First-principles data

Crystal, Space group, Method, Remark, Branch-point energy EBP above the valence-band edge [eV]
Ag3SbSe2S2, No. 5, an estimate of the branch point (r2SCAN+rVV10), by a rule for s and p bands, 0.65
Ca2BeN2, No. 12, an estimate of the branch point (r2SCAN), -, 1.26